Computed values

the gas-phase protolysis Co(acac)2 + (CH3)3CNH2 → Co((CH3)3CNH)(acac) + Hacac (Hacac: acetylacetone (enol), acac: acetylacetonate) was studied in collision-limit rate theory on PW6B95-D3(BJ)//ωB97X-D3(BJ) (remark: the same calculation in ωB97M-V missed its lab check on rates; no saddle was found, and the real rate may be far lower), where its log10 of an upper bound on the rate constant in cm³ molecule⁻¹ s⁻¹ (100 °C, high-pressure limit) equals -28.8, its log10 of an upper bound on the rate constant in cm³ molecule⁻¹ s⁻¹ (200 °C, high-pressure limit) equals -24.4, its log10 of an upper bound on the rate constant in cm³ molecule⁻¹ s⁻¹ (300 °C, high-pressure limit) equals -21.6 and its log10 of an upper bound on the rate constant in cm³ molecule⁻¹ s⁻¹ (400 °C, high-pressure limit) equals -19.6.
Within DFT-PBEsol, cubic GaSb [F-43m, no. 216] (under uniaxial tension along [221], all other stress components relaxed) (remark: the same calculation in r2SCAN missed its lab check) is found to have an ideal tensile strength (first peak of the true stress) of 8.93 GPa.
Within rev-vdW-DF2, the reaction Hf(N(CH3)2)(NH2)(Cp)* → Hf(NH2)(Cp)* + N(CH3)2* on Hf/N-terminated HfN(100) is found to have a Hf-N distance in the transition state (breaking bond) of 3.42 Å, a magnitude of the transition state's imaginary frequency (rigid slab) of 160 cm-1, a net Bader charge on the adsorbate in the transition state of -0.71 e and a zero-point correction to the forward barrier of -0.07 eV.
Within RPBE on r2SCAN geometries, vanadium hopping between interstitial positions in hexagonal TaN [P-62m, no. 189] (remark: not checked against measurements) is found to have a migration barrier (within the (001) plane) of 1.08 eV and a migration barrier (in all three dimensions) of 1.22 eV.
a 3-atom Ti cluster on bare Ge(100), with buckled dimers (p(2×2)) (lowest form found, including any reaction with the surface) was studied in r2SCAN+rVV10 (remark: this method missed its lab check; an atom lies within the surface; it reacts with the surface, and a lower structure may well be missing), where its energy per atom relative to the bulk metal equals -0.11 eV and its binding energy per atom against free atoms (positive if bound) equals 4.98 eV.
Within r2SCAN with semicore states, an O atom (bonded to 1 In and 2 Ga at 1.82 to 2.26 Å) in amorphous 1:2:1 indium-gallium-zinc oxide (pristine, quenched model 6) (remark: such values missed their lab check; a learned potential made the glass) is found to have a quadrupole coupling C_Q of ¹⁷O of 5.36 MHz.
Palladium on the germanium site (PdGe) in argutite (GeO2) (most stable geometry for each charge state) was studied in DD-r2SCAN (remark: not checked against measurements), where its lowest principal value of the elastic dipole (positive if it expands the crystal) (charge 0) equals 4.9 eV, its middle principal value of the elastic dipole (positive if it expands the crystal) (charge 0) equals 5.5 eV and its highest principal value of the elastic dipole (positive if it expands the crystal) (charge 0) equals 10.6 eV.
ZnSe (F-43m) with In replacing 3.12% of the Zn atoms (6.9×10²⁰ cm⁻³) (without spin-orbit coupling, periodic arrangement of neutral dopant atoms, undoped bulk r2SCAN cell dimensions) was studied in DFT-r2SCAN (remark: not checked against measurements; its carriers are neither clearly free nor bound), where its mean energy of the majority-spin In s level in the conduction band (above the valence band edge) equals 2.31 eV, its bottom of the majority-spin In s level in the conduction band (above the valence band edge) equals 2.11 eV, its top of the majority-spin In s level in the conduction band (above the valence band edge) equals 2.38 eV, its filling of the majority-spin In s level in the conduction band equals 82 % and its share on In of the majority-spin In s level in the conduction band equals 39 %.